DFT results

At the r²SCAN level, N6 Sc5 Y1 (P-3m1, trigonal) (remark: without LO-TO splitting) shows a top optical phonon of 649 cm-1.
According to DD-RSH-CAM, Ba1 Cu2 Hf1 S4 (I222, orthorhombic) (uniaxial strain ∥ [100]: +2.4%, transverse dimensions constant) has a computed band gap of 3.08 eV.